Calculated properties

Calculations on SnIn₂CdP₄ (I-42m, tetragonal) with r²SCAN yield an average volume per atom of 25.6 Å³/atom.
Calculations on Pt₆CoFe (Fm-3m, cubic) with HISS yield an average volume per atom of 14.6 Å³/atom.